Computed values

Within PBE0-D3(BJ) on r2SCAN+rVV10 geometries, the reaction Ge-S + HCl → Ge-Cl + H-S of one molecule with one Ge-S bond in GeS₂ glass (for one 2.35 Å Ge–S bond chosen for its low-energy transition state, attacked Ge coordinated by 2 S, leaving S by 2 Ge, Ge–S–Ge angle 83°) (remark: barely checked against measurements; a learned potential made the glass; probably about 0.2 eV too low, to judge by coupled cluster on molecules; the attacked bond doesn't fully break) is found to have a transition-state energy (relative to the free gas and the empty glass) of -0.09 eV.

The reaction O-W(NtBu)2(NMe2)* + NH3 → O-W(NtBu)(NH2)(NHtBu)(NMe2)* (addition across a double bond; following O-H* + W(NtBu)2(NMe2)2 → O-W(NtBu)2(NMe2)* + HNMe2; the grafted W is bonded to one O of the surface) on (101)-oriented alpha-cristobalite SiO₂ with a silanol number of 4.9 OH/nm2 (all single silanols) (1.63 nm² supercell) was studied in RPBE//r2SCAN+rVV10 (remark: not checked against measurements), where its transition-state energy (relative to the separated reactants) equals 1.48 eV, its reverse barrier equals 0.56 eV and its overall barrier (largest rise from any state to a later one) equals 1.48 eV.

The reaction Ge-Se + HF → Ge-F + H-Se of one molecule with one Ge-Se bond in GeSe₂ glass (for one representative 2.37 Å Ge–Se bond, attacked Ge coordinated by 4 Se, leaving Se by 2 Ge, Ge–Se–Ge angle 98°) was studied in r2SCAN on r2SCAN+rVV10 geometries (remark: barely checked against measurements; a learned potential made the glass; probably about 0.2 eV too low, to judge by coupled cluster on molecules; the highest of 2 saddles), where its transition-state energy (relative to the free gas and the empty glass) equals 1.09 eV and its activation barrier (from the molecule's lowest state beside the bond) equals 1.41 eV.

Within PBE0-D3(BJ) on r2SCAN+rVV10 geometries, the reaction Y-O + H2 → Y-H + H-O of one molecule with one Y-O bond in Y₂O₃ glass (for one 2.28 Å Y–O bond giving a low product, where the attacked Y has 6 O nearest neighbours and the leaving O has 4 Y at 89°, 100° and 134° to the bond) (remark: barely checked against measurements; a learned potential made the glass; other bonds change too; probably about 0.2 eV too low, to judge by coupled cluster on molecules; the search is unsure in glasses with a metal; the attacked bond doesn't fully break) is found to have a transition-state energy (relative to the free gas and the empty glass) of 0.55 eV and an activation barrier (from the molecule's lowest state beside the bond) of 0.33 eV.

The reaction Nb-O + H2 → Nb-H + H-O of one molecule with one Nb-O bond in Nb₂O₅ glass (one bond chosen for a low-lying TS, d(Nb–O) = 3.99 Å, ∠Nb–O–Nb = 55° and 167° from this bond, 6 O on the attacked Nb, 2 Nb on the leaving O) was studied in PBE0-D3(BJ) on r2SCAN+rVV10 geometries (remark: barely checked against measurements; a learned potential made the glass; other bonds change too; probably about 0.2 eV too low, to judge by coupled cluster on molecules; the search is unsure in glasses with a metal; reducing the cations instead may be far more favourable; the attacked bond doesn't fully break; counted from a lower form of the glass), where its transition-state energy (relative to the free gas and the empty glass) equals 0.66 eV.

Within rev-vdW-DF2 on r2SCAN+rVV10 geometries, the reaction Ge-Ge + HCl → Ge-Cl + H-Ge of one molecule with one Ge-Ge bond in GeSe glass (lowest value found among bonds of this type) (remark: barely checked against measurements; a learned potential made the glass; probably about 0.2 eV too low, to judge by coupled cluster on molecules; the molecule may have easier ways to react; the attacked bond doesn't fully break) is found to have a transition-state energy (relative to the free gas and the empty glass) of 0.83 eV.

Within PBE0-D3(BJ) on r2SCAN+rVV10 geometries, the reaction Si-O + NH3 → Si-NH2 + H-O of one molecule with one Si-O bond in amorphous Hf2Si2O5N2 (at one 1.6 Å bond picked as typical, with the attacked Si bonded to 2 O and 2 N, and the leaving O to 1 Si and 2 Hf at angles of 94° and 154° to the bond) (remark: barely checked against measurements; a learned potential made the glass; other bonds change too; probably about 0.2 eV too low, to judge by coupled cluster on molecules; the search is unsure in glasses with a metal; the highest of 3 saddles; a higher saddle may lie on the way) is found to have a transition-state energy (relative to the free gas and the empty glass) of 2.26 eV.

The etch step (*Si)3SiF + NF3(g) → (*Si)2SiF2 + *Si(NF2) (NF3 breaking the Si-Si back bond) on Si(111) covered by 1 ML F (one per top Si atom) (1.15 nm² surface cell) was studied in HSE06-D3(BJ)//r2SCAN+rVV10 (remark: r2SCAN+rVV10 missed its lab check on barriers; a lower path may exist; a structure isn't fully relaxed; the path was followed in a higher electronic state; the saddle covers only part of the step), where its transition-state energy (relative to the separated reactants) equals 0.96 eV.